Calculated properties

According to r²SCAN on HSE06 geometries, a vacancy of La next to a vacancy of O in hexagonal La2O3 (P-3m1) (charge -2, spin 1/2, on the O site with 4 La at a mean 2.39 Å, about Cs symmetry) has a net spin on all the La atoms of 0.69 electrons and a net spin on all the O atoms of 0.31 electrons.